Calculated properties

Task: estimate the DFT-PBE result for ordered HgS0.25Se0.75 (space group #8).
Answer: mean distance between the mercury site and the 4 closest atoms 2.688 Å